Computed values

compound & space group & method & remark & calculated band gap [eV] & experimental value \\
\hline
TiO$_2$ & Pbcn & DFT-HSE06 & - & 3.70 & TiO2 (anatase, I41/amd): band gap 3.2 eV \\
LaAgSnSe$_3$ & P2$_1$/m & DFT-HSE06 & - & 1.64 & - \\
K$_2$LaPuSe$_4$ & P2/m & r²SCAN+rVV10 & - & 0.81 & - \\
Cs$_2$RbAg$_2$Br$_7$ & I4/mmm & DFT-HSE06 & - & 0.00 & - \\
YNi$_7$O$_{12}$ & Im-3 & DFT-HSE06 & - & 0.00 & - \\
SOF2 & P21/c & DFT-HSE06 & - & 6.91 & - \\
cubic perovskite CsHgCl$_3$ & - & DFT-HSE06 & - & 0.50 & - \\
Ca$_3$Ce$_2$ThAs$_6$ & C2/m & DFT-HSE06 & - & 0.94 & - \\
Bi4Cu4S9 & Pnma & DFT-HSE06 & - & 1.55 & - \\
EuMgRh & P-62m & DFT-r2SCAN & - & 0.00 & - \\
ordered Ba$_{0.75}$Sr$_{0.25}$I$_2$ & I4/mmm & r²SCAN+rVV10 & - & 3.55 & - \\
KTbSiS$_4$ & P2$_1$ & r²SCAN+rVV10 & 4f levels left out & 3.14 & - \\
C$_{19}$H$_{15}$F$_3$N$_2$ & P-1 & DFT-HSE06 & - & 3.54 & - \\
Al$_2$AmSi$_2$O$_8$ & P-3c1 & DFT-HSE06 & - & 1.93 & - \\
La$_2$Se$_3$ & R-3c & r²SCAN+rVV10 & - & 2.68 & La2Se3 (I-43d): band gap 2.3 eV \\
BaCoV2O8 & P-3 & DFT-HSE06 & - & 2.74 & - \\